Simulation summary

the reaction Al(C2H5)2(EtCp)* → Al(C2H5)(EtCp)* + C2H5* on Al-terminated Ni2Al3(10-11); optB88-vdW//rev-vdW-DF2 (remark: this method puts whole depositions too far uphill; an adsorbate's ring lies on the surface, and has nearly left its metal); reaction energy with each species adsorbed separately -0.50 eV
reaction Hf(cyclo[CCHCHCHCH])CpCl* → Hf(cyclo[CCHCHCHCH])Cl* + (Cp)* on Hf/N-terminated HfN(100); r2SCAN+rVV10//rev-vdW-DF2 (remark: this method puts whole depositions too far uphill); reaction energy with each species adsorbed separately 0.12 eV
AlN(0001) with 3/4 ML F, relative to top-layer Al, etch step *AlF2 + *N + HF(g) + HF(g) → *AlF2-F + *N-H + HF(g), where F is shared with Al (HF splitting its H-F bond over AlF2 and N, with a second HF as the proton's relay), 1.00 nm² cell; RPBE//r2SCAN+rVV10 (remark: not checked against measurements; other bonds change too; the polar slab has an unscreened field); reaction energy from separated reactants to separated products -0.64 eV
hydrogenated amorphous silicon, with 10% H (modelled as H12Si108), reaction Si-H + H2S → Si-SH + H2 of one molecule with one Si-H bond, at one 1.49 Å bond picked as typical, with the attacked Si bonded to 2 H and 2 Si, and the leaving H to 1 Si; rev-vdW-DF2 on r2SCAN+rVV10 geometries (remark: the same calculation in r2SCAN+rVV10 missed its lab check on reaction energies; a learned potential made the glass; some cells of the glass have a lower form); E_products − E_reactants (free molecule and empty glass as reactants, byproduct removed to the gas phase) -0.57 eV
reaction AlH(dmap)* → AlH* + dmap* on Al/Cu-terminated θ-CuAl2(101), dmap: 1-dimethylamino-2-propoxide; r2SCAN+rVV10//rev-vdW-DF2 (remark: this method puts whole depositions too far uphill); reaction energy with each species adsorbed separately 0.70 eV
elementary step CH2CHCHO* + * → CH2CHCO* + H* on Ni(111); rev-vdW-DF2 (remark: not checked against measurements); reaction energy with each species adsorbed separately -0.03 eV
reaction Al(CH3CH(CH2)CH3)Cl2* → AlCl2* + CH3CH(CH2)CH3* on Al/Cu-terminated η2-CuAl(001) (axes b < c < a); rev-vdW-DF2 (remark: this method puts whole depositions too far uphill); reaction energy with each species adsorbed separately 0.24 eV
otherwise H-covered Si(110), reaction AsH2* + H* → AsH* + H2(g) (elimination from an adsorbed fragment; the group's H leaves with the other site's H) at two bonded surface atoms (Ge-AsH2 and Ge-H), 1.25 nm² cell; RPBE//r2SCAN+rVV10 (remark: not checked against measurements); best-site reaction energy to the separated products 1.03 eV
dissociation of adsorbed Mo(NH2)I4 into adsorbed Mo(NH2)I3 and I on Mo/N-terminated β-Mo2N(001); RPBE//rev-vdW-DF2 (remark: this method puts whole depositions too far uphill; close to its periodic image, so may depend on the cell's size; the program warned about an electronic state); reaction energy with each species adsorbed separately -0.98 eV
the reaction AlH(CH3)2* → AlH(CH3)* + CH3* on Al/Ni-terminated NiAl(110) precovered with 7.5 CH3 per nm², 0.94 nm² cell; RPBE//rev-vdW-DF2 (remark: this method puts whole depositions too far uphill; the layer rearranges into a lower form than its reference; an adsorbed state may be short-lived); reaction energy with each species adsorbed separately -0.28 eV
reaction Al(CH3CH(CH2)CH3)2(CH3)* → Al(CH3CH(CH2)CH3)(CH3)* + CH3CH(CH2)CH3* on Al-terminated D023-ZrAl3(110); r2SCAN+rVV10//rev-vdW-DF2 (remark: this method puts whole depositions too far uphill); reaction energy with each species adsorbed separately -0.03 eV
adsorbed H2 reacting with adsorbed I to give adsorbed HI plus adsorbed H on the tetragonal MoSi2(110) surface terminated by both Mo and Si; optB88-vdW//rev-vdW-DF2 (remark: not checked against measurements); reaction energy with each species adsorbed separately 1.34 eV
amorphous TiO2 network, reaction Ti-O + H2S → Ti-SH + H-O of one molecule with one Ti-O bond, at one 2.17 Å bond picked as typical, with the attacked Ti bonded to 6 O, and the leaving O to 3 Ti at angles of 102° and 112° to the bond; r2SCAN+rVV10 (remark: this method missed its lab check on reaction energies; a learned potential made the glass; other bonds change too; the search is unsure in glasses with a metal; the attacked bond doesn't fully break; includes a lasting rearrangement of the glass); ΔEr with respect to the isolated gas molecule and the empty glass host (exothermic if < 0) 2.01 eV
TiBr4_ads + H_ads → TiBr3_ads + HBr_ads on mixed Si/Ti-terminated C54-TiSi2(131) (a < b < c); optB88-vdW//rev-vdW-DF2 (remark: this method puts whole depositions too far uphill); reaction energy with each species adsorbed separately 0.74 eV
the reaction Rh(acac)(CO)* → Rh(acac)* + CO* on Rh(100), acac: acetylacetonate; optB88-vdW//rev-vdW-DF2 (remark: this method puts whole depositions too far uphill); reaction energy with each species adsorbed separately 0.17 eV
otherwise H-covered Al0.5Ga0.5N(0001), reaction NH2* + H* → NH3(g) (recombinative desorption) at two neighbouring top atoms (Ga-NH2 and Ga-H), H on three top atoms in four, 1.02 nm² cell; r2SCAN+rVV10 (remark: not checked against measurements; one random arrangement of the alloy; the initial surface has a lower form; the surface rearranged as it relaxed); E(separated products) − E(initial state) 3.03 eV; reaction energy excluding product desorption 1.19 eV
amorphous SiOCN containing 11 atomic percent hydrogen (modeled as Si40O40N18C10H14), reaction Si-C + HCl → Si-Cl + H-C of one molecule with one Si-C bond, at one 1.98 Å bond picked for a low product, with the attacked Si bonded to 2 O, 1 N and 1 C, and the leaving C to 2 H and 2 Si at angles of 97°, 109° and 140° to the bond; rev-vdW-DF2 on r2SCAN+rVV10 geometries (remark: the same calculation in r2SCAN+rVV10 missed its lab check on reaction energies; the glass is a bond-switching model); ΔEr with respect to the isolated gas molecule and the empty glass host (exothermic if < 0) -2.26 eV
cleavage of SiH3Cl* into SiH3* and Cl* on the (111) face of Ni/Si-terminated NiSi predosed with 1.9 Me-amd per square nanometre, 1.54 nm² cell, Me-amd: N,N'-dimethylacetamidinate; RPBE//rev-vdW-DF2 (remark: not checked against measurements; an adsorbed state may be short-lived; the layer rearranges into a higher form than its reference, and a lower one may exist; the search may have missed a lower arrangement of the layer); reaction energy with each species adsorbed separately -1.75 eV
splitting of surface-bound NH3 into surface-bound NH2 and one H adatom on Ru(10-15) with C6H5C2H5 preadsorbed at an areal density of 1.8 nm⁻², 1.69 nm² cell, PhEt: ethylbenzene; rev-vdW-DF2 (remark: not checked against measurements); reaction energy with each species adsorbed separately -0.76 eV
hydroxylated wz-ZnO(0001) with 5.6 bridging OH per nm², etch step *Zn + *OH + HF(g) + HF(g) → *Zn-F + HF(g) + H2O(g) (HF turning OH into H2O, with a second HF as the proton's relay), 1.08 nm² cell; RPBE//r2SCAN+rVV10 (remark: not checked against measurements; the polar slab has an unscreened field; the product is barely a minimum); reaction energy from separated reactants to adsorbed products -1.64 eV; total desorption energy of the two gaseous products 1.15 eV
Ir–ligand bond scission in Ir(CH3C(O)CHC(CH2)O)(acac)* yielding Ir(acac)* + CH3C(O)CHC(CH2)O* on Ir(100), acac: acetylacetonate; r2SCAN+rVV10//rev-vdW-DF2 (remark: this method puts whole depositions too far uphill); reaction energy with each species adsorbed separately -0.32 eV
uncovered GaAs (110) crystal face, etch step (*As)2(*AsH)GaBr → the surface without it + GaBr(g) (GaBr leaving; once the site has reacted with 1 HBr), 1.35 nm² cell; rev-vdW-DF2//r2SCAN+rVV10 (remark: not checked against measurements; it's only for a move to another site); energy of reaction to the adsorbed products, before desorption 1.26 eV
Ge(111) with a single hydrogen atom chemisorbed on each first-layer germanium atom, etch step (*Ge)GeH2F → *GeF + GeH2(g) (GeH2 leaving), 1.25 nm² cell; RPBE//r2SCAN+rVV10 (remark: r2SCAN+rVV10 missed its lab check on desorption); net energy change of the reaction ending in isolated products 1.74 eV
SiF3N(CH3)2* → SiF2N(CH3)2* + F* on the Si-terminated Mo5Si3(110) surface; rev-vdW-DF2 (remark: not checked against measurements); reaction energy with each species adsorbed separately -0.64 eV